Calculated properties

gallium arsenide (GaAs), interstitial Cr atom (Cr$_\text{i}$), charge state +1, 5 unpaired electrons, free-carrier scattering neglected, defect concentration 1 × 10²⁰ cm⁻³ by PBEsol (partly with r2SCAN force constants) + T-matrix and Boltzmann transport (remark: the same calculation in r2SCAN missed its lab check on dopants that give free carriers; the defect's scattering is probably a little low; leaves out scattering by the defect's spin or reorientation) → lattice thermal conductivity reduction at 300 K 40 %, defect-induced thermal resistivity at 300 K 18 m K/kW
hydroxyl-terminated α-Al$_{2}$O$_{3}$(0001), 15.3 bridging OH per nm², reaction O-AlEt2* + O3 → O-AlEt(CH2CH2-OOOH)* (oxidant's insertion; following O-H* + AlEt3 → O-AlEt2* + C2H6; the grafted Al is bonded to one O and one OH of the surface), lateral cell area of 1.37 nm² by r2SCAN+rVV10 → ΔZPE of the transition state relative to the separated reactants -0.10 eV, ZPE correction to the reaction energy, separated reactants → product 0.14 eV
CaF2(111), reaction Ca* + F* + H2(g) → CaH* + HF(g) at a top Ca atom (originally bonded to 7 F), 1.52 nm² cell by HSE06-D3(BJ)//r2SCAN+rVV10 (remark: not checked against measurements) → energy of reaction for ligand uptake 2.32 eV
third transition state in the aqueous cleavage of the Si-N bond of Si(NHSiH3)2(NH2)-NHSiH3 (a cluster model of silicon nitride) by OH⁻ with N(CH3)4⁺, 3 further explicit waters, etchant at 1 mol/L, its parts already together, associative path; at this point: Si-N breaks by ωB97M-V/SMD//B3LYP-D4 → Wiberg bond index of the Si–N bond to the leaving group 0.23, intrinsic atomic orbital partial charge on the central silicon atom 1.73 e, leaving N atom charge (IAO) -0.97 e
interstitial O at the Al-terminated θ-CuAl$_{2}$(001)/N-terminated WC-type TaN(0001) coincidence interface, solute coverage 1 atom per 1.08 nm², 3:15 coincidence cell, 15° rotation, TaN strained 0.1% and -3.7% by PBEsol (remark: the same calculation in r2SCAN missed its lab check; an idealized interface, with no sites tried inside the TaN; the fracture surfaces are metastable; the conductor would break within itself first) → Rice-Wang change in cleavage work per impurity atom (negative when embrittling), impurity left on the CuAl$_{2}$ side of the cleaved interface 0.10 eV
BAs (F-43m), in shear on (001) along [100], other stresses relaxed by RPBE → τ$_{true}$ at shear strain γ = 1.4% 1.98 GPa, τ$_{true}$ at shear strain γ = 3.5% 4.92 GPa, τ$_{true}$ at shear strain γ = 7% 9.77 GPa, τ$_{true}$ at shear strain γ = 10.5% 14.4 GPa, τ$_{true}$ at shear strain γ = 14% 18.7 GPa, τ$_{true}$ at shear strain γ = 17.5% 22.3 GPa
Al(CH$_{3}$)Cl(ads) → AlCl(ads) + CH$_{3}$(ads) on NiAl(100) with Al termination by optB88-vdW//rev-vdW-DF2 (remark: the same calculation in rev-vdW-DF2 missed its lab check) → E$_{TS}$ − E$_{IS}$, with the adsorbed reactant as initial state 0.47 eV
a-InZnO (In:Zn = 2:1), Zn atom (neighbours O at 1.96, 2.07, 2.14 and 2.16 Å; H at 1.82 Å; nearest metal Zn at 2.96 Å; 1.82 Å from the defect) at two interstitial H from a split H2 (charge 0; as one H on metal and a hydroxyl; the metals nearest to either H are Zn at 1.8 Å, In at 2.0 Å, Zn at 2.5 Å, In at 2.6 Å and In at 2.6 Å) by HSE06 on r2SCAN geometries (remark: such values missed their lab check; a learned potential made the glass; the sign means little, as η is near 1) → ⁶⁷Zn quadrupolar coupling constant C_Q -20.8 MHz, quadrupolar asymmetry parameter η$_{Q}$ 1
beryllium oxide (BeO) (P6$_{3}$mc, No. 186), WZ, [0001] tension, other σ$_{ij}$ = 0 by HSE06 on r2SCAN geometries (remark: the same calculation in r2SCAN missed its lab check) → ideal tensile strength (ITS) estimate at the critical strain from r2SCAN 32.6 GPa
AlN(10-10) passivated with one NH$_{2}$ group on every outermost Al and one H atom on every outermost N, band of the rock of CH3 bonded to C (mixed with the rock of CH3 bonded to N; the higher in wavenumber of 2 such; 2 modes per cell) at the reacting site after the step N-H* + Hf(NEtMe)4 → N-Hf(NEtMe)3* + HNEtMe, A$_{cell}$ = 0.9 nm² by r2SCAN+rVV10 (remark: noisy force constants; the product may have lower forms) → harmonic wave number of the lowest-energy mode in the band 1084 cm⁻¹, position of the band's highest-lying mode in the harmonic approximation 1101 cm⁻¹
•Si≡Si3 defect near the HfO$_{2}$/Si(001) interface, 0.7 Å into the Si from interface 2, the lower (001) face of Si against HfO2, total charge 0, reaction: among the atoms of Si-H + HCl, a step that breaks Si-H, O-H and Hf-Cl and forms Si-Cl, Hf-Cl, Hf-H and H-H by HSE06 + transition-state theory with a kT/h prefactor (remark: one path at one site in one model; a more direct path may be much lower; not checked against measurements) → order of magnitude, log10(k/s⁻¹), of the forward rate with zero-point vibrational energy correction at 125 °C -5.5, order of magnitude, log10(k/s⁻¹), of the forward rate with zero-point vibrational energy correction at 400 °C 2.3, log10 of the backward rate constant in s⁻¹, including ZPE correction, at 125 °C -7.5, log10 of the backward rate constant in s⁻¹, including ZPE correction, at 400 °C 1.1
bare Ge(111), with adatoms and rest atoms (2×2), etch step CH3Cl(g) → CH3 (on 1 Ge) + Cl (on 1 Ge) (CH3Cl breaking its C-Cl bond), 1.66 nm² cell by transition-state theory on RPBE//r2SCAN+rVV10 (remark: not checked against measurements) → log10 of the elementary-step rate per free surface site in s⁻¹ from the gas at p = 1 Torr and T = 25 °C -13.1, log10 of the elementary-step rate per free surface site in s⁻¹ from the gas at p = 1 Torr and T = 250 °C -6.5, log10 of the elementary-step rate per free surface site in s⁻¹ from the gas at p = 1 Torr and T = 600 °C -2.8
gallium antimonide (GaSb), Ba substituting for Ga (Ba$_\text{Ga}$) by r2SCAN+rVV10 with HSE06 band edges (remark: an unsure finite-size correction; not converged with the cell's size; a charge may not be stable; unreliable, as a larger cell changes the relaxation energy greatly; this method missed its lab check on levels) → structural relaxation energy after a defect of charge 0 captures an electron 0.31 eV, mean phonon energy E$_{ph}$ for capture of an electron by the 0 charge state 14 meV
wet-chemical oxidation of the germanium–silicon bond in Ge(SiH$_{3}$)(OH)F–SiH$_{3}$ (SiGe cluster model) by aqueous peracetic acid, 3 additional explicit water molecules, 1 M etchant, stepwise oxidation by r2SCAN-D4/SMD//B3LYP-D4 (remark: this method missed its lab check; ωB97M-V's barriers for Ge and SiGe are far above those from measured etch rates) → ΔG‡(25 °C, largest rise from reactants or any earlier minimum) 51.8 kJ/mol, log10(k$_{Eyring}$/s⁻¹) per bond at 25 °C with 1 mol/L etchant 3.7
wet-etch step in which H$_{3}$PO$_{4}$ in water breaks the Ge-O bond of Ge(OH)$_{3}$-OSiH$_{3}$ (cluster model of the oxide formed on SiGe), no extra explicit H2O, [etchant] = 1 M, associative mechanism by r2SCAN-D4/SMD//B3LYP-D4 (remark: this method missed its lab check; the change with temperature is unreliable) → log10(k$_{Eyring}$/s⁻¹) per bond at 80 °C with 1 mol/L etchant 6.1, log10(k$_{Eyring}$/s⁻¹) per bond at 160 °C with 1 mol/L etchant 5.6
amorphous-phase Hf$_{2}$Si$_{2}$O$_{5}$N$_{2}$, one He atom, lowest-energy solute site in one amorphous cell, centred 2.97 Å from the nearest atom of the solute-free host, minimum solute–host separation r(He–O) = 2.98 Å by rev-vdW-DF2 on r2SCAN+rVV10 geometries (remark: not checked against measurements; a learned potential made the glass) → energy of solution from the gas phase (negative if energetically favourable) -0.05 eV
amorphous SiO2 with 4.1 OH per nm², loss peak (mostly the C-H stretch of CH bonded to two C and Ru) in the infrared difference spectrum (after less before, reacting groups only, field normal to the surface, 20 cm-1 line width) of the step O-H* + O-Ru(EtCp)* → (O)2Ru* + EtCpH (earlier: Ru(EtCp)(dmpd) binds at O-H and loses dmpd as Hdmpd; dmpd = 2,4-dimethylpentadienyl), 1.5 nm² cell by r2SCAN+rVV10 (remark: not checked against measurements; one small patch, and a learned potential made the glass; the product may have lower forms) → equivalent single-line IR intensity of the bleach (peak-height basis, per cell) 3.2 km/mol
the reaction Ru(CO)5* → Ru(CO)4* + CO* on Ru(0001) precovered with 7.5 NH per nm², 1.59 nm² cell by optB88-vdW//rev-vdW-DF2 (remark: the same calculation in rev-vdW-DF2 missed its lab check on clean surfaces' barriers; the layer has a lower arrangement that the search missed; any barrier to entering the layer is left out) → apparent activation energy relative to the gas-phase reactant -4.14 eV
Cr-substituted wurtzite GaN (4.17% cation-site substitution), cell and ions relaxed to zero stress, one Ga$_{46}$Cr$_{2}$N$_{48}$ SQS cell, single ferroelectric domain by r2SCAN+rVV10 (remark: not checked against measurements; the gap is narrow, which makes responses unsure) → stress-form piezoelectric constant (e33) 0.87 C/m², stress-form piezoelectric constant (e31) -0.43 C/m², stress-form piezoelectric constant (e15) -0.25 C/m², e31,f piezoelectric coefficient of a substrate-clamped film -0.66 C/m²
splitting of the silicon–bromine bond of Si(SiH$_{3}$)$_{3}$–Br (a cluster mimicking silicon etched with a halogen) by HF$_{2}$⁻ in water, 1 additional explicit water molecule(s), etchant 1 mol/L, associative pathway by LC-ωPBE-D3(BJ)/SMD//B3LYP-D4 (remark: this method missed its lab check; with so few waters the separated reactants lie too high, so the etchant seems too reactive) → G(reactant complex) − G(separated reactants) at 25 °C 35.3 kJ/mol, free energy ΔG of the reaction intermediate referenced to infinitely separated reactants (adduct, 25 °C) 0.6 kJ/mol, relative Gibbs energy of the post-reaction complex (25 °C, separated reactants as zero) -20.7 kJ/mol
a-InGaO (In:Ga = 1:2), Ga atom (bonded to 4 O; to 5 O without the defect; 3.98 Å from the defect) at an O vacancy (charge 0; the missing O was bonded to 1 In and 2 Ga; nearest metals Ga at 1.7 Å, In at 1.8 Å, Ga at 2.4 Å, Ga at 3.4 Å and Ga at 3.4 Å) by HSE06 on r2SCAN geometries (remark: such values missed their lab check; a learned potential made the glass; it may ionize in a larger cell) → ⁷¹Ga quadrupole coupling constant (C_Q) -27.3 MHz
amorphous InGaZnO_x (In/Ga/Zn molar ratio 5/1/3), O atom (bonded to 3 In; 2.27 Å from the defect) at interstitial H (charge -1; as H on metal; nearest metals Zn at 1.7 Å, In at 1.9 Å, In at 2.7 Å, In at 3.3 Å and Ga at 3.3 Å) by LAK on r2SCAN geometries (remark: such values missed their lab check; a learned potential made the glass; usually not the lowest form at this charge) → electric quadrupole coupling constant C_Q of the O-17 nucleus 5.23 MHz
bixbyite In2O3 (Ia-3), Br on O's site, net spin 1 μB at charge +2 and 0 μB at charge +1 by r2SCAN (remark: one charge would lose its carrier to a band) → mass-weighted displacement ΔQ between charge states +2 and +1 3.69 amu^½ Å, maximum displacement of any atom between the q = +2 and q = +1 geometries 0.24 angstrom
amorphous InGaZnO4 with 6.9 OH per nm², reaction O-H* + Zr(NEtMe)4 → O-Zr(NEtMe)3* + HNEtMe (first ligand exchange), 1.16 nm² cell by r2SCAN+rVV10 (remark: one patch of a glass that a learned potential made; the path is probably at a poor site) → zero-point energy correction to the reaction energy (separated reactants to separated products) 0.03 eV
the gas-phase protolysis Al(CH3)2Cl + HBr → Al(CH3)BrCl + CH4 by ωB97M-V//ωB97X-D3(BJ) (remark: this method missed its lab check on activation energies) → activation enthalpy at 298 K relative to the separated reactants on the singlet surface 9.3 kJ/mol
a-GaZnO (Ga:Zn = 1:1), O atom (bonded to 3 Ga; 2.50 Å from the defect) at interstitial H (charge -1; as H on metal; nearest metals Zn at 1.6 Å, Ga at 2.1 Å, Ga at 2.4 Å, Zn at 3.0 Å and Zn at 3.1 Å) by LAK on r2SCAN geometries (remark: such values missed their lab check; a learned potential made the glass; usually not the lowest form at this charge) → electric quadrupole coupling constant C_Q of the O-17 nucleus 5.53 MHz
ZrSiO4 (I41/amd), N on O's site next to a vacancy of O, charge +2, spin 1/2, about Cs symmetry, nucleus: Si with 3 O at 1.63 Å and 1 N at 1.77 Å, 1.77 Å from the atom with the most spin by r2SCAN on HSE06 geometries (remark: the isotropic part lacks core polarization) → Si-29 contact hyperfine constant 33.0 MHz, anisotropic HF interaction constant b for ²⁹Si (defined by A∥ = a + 2b) 0.90 MHz
monoclinic HfO2 (P21/c), In on Hf's site next to Y on Hf's site, charge -1, spin 1/2, about C1 symmetry, nucleus: Hf with 7 O at 2.06 to 2.16 Å, 2.1 Å from the atom with the most spin by PBEsol on HSE06 geometries (remark: this charge is never the stable one; the isotropic part lacks core polarization) → ¹⁷⁷Hf isotropic hyperfine parameter a$_{iso}$ -17.1 MHz, dipolar ¹⁷⁷Hf hyperfine coupling constant T (A∥ = a$_{iso}$ + 2T) -0.43 MHz
a-InZnO (In:Zn = 1:5), Zn atom (bonded to 4 O; 3.70 Å from the defect) (the higher in coupling of 2 such) at an O vacancy with one H 2.3 Å away (charge -1; as H on metal; the missing O was bonded to 1 In and 4 Zn; the metals nearest to the vacant site are Zn at 1.5 Å, Zn at 1.7 Å, Zn at 2.0 Å, Zn at 2.4 Å and In at 2.4 Å) by HSE06 on r2SCAN geometries (remark: such values missed their lab check; a learned potential made the glass; it may ionize in a larger cell; metals trap two of the electrons, and in HSE06 such forms are almost never as stable as charge +1) → ⁶⁷Zn quadrupolar coupling constant C_Q 23.6 MHz
hydroxylated anatase TiO2(001), with 4.7 terminal OH per nm², surface Ti atom (bonded to 5 O, and to F of the adsorbate; 1.7 Å below the adsorbate-free surface's top heavy atom; one of 2 alike) beside intact adsorbed SiF4, coverage 0.78 per nm² by HSE06 ΔSCF on r2SCAN+rVV10 geometries (remark: its lab check passed, but had no case like this; the real surface's full reconstruction is left out; its calibration, in a metal, may not carry over; less sure for a transition metal in a compound) → E$_{B}$(Ti 2p3/2) (adsorbate-free surface E$_{vac}$ = 0, calibrated to one experimental line) 463.91 eV
amorphous In-Ga oxide (In:Ga = 2:1), 13 O atoms (those within 4 Å of the defect) at an O vacancy holding one H (charge +1; as H on metal; the missing O was bonded to 4 In; nearest metals In at 2.0 Å, In at 2.2 Å, In at 2.3 Å, In at 2.6 Å and In at 3.6 Å) by r2SCAN (remark: not checked against measurements; a learned potential made the glass; without the cell's charged background, about 0.2 eV higher per unit of positive charge) → average initial-state O 1s core-level binding energy shift relative to the same atoms in the defect-free structure 0.12 eV
bare wurtzite ZnO(10-10), ordered monolayer of the carboxylic acid C7HF5O2 (R-COOH → RCOO* + H*, R = pentafluorophenyl, H* on a surface anion), surface density 2.39 molecules per nm², 2 in each cell by r2SCAN+rVV10 on rev-vdW-DF2 geometries (remark: not checked against measurements) → average reaction energy per adsorbate (uncoated surface and gas as reference, negative = favourable) -3.08 eV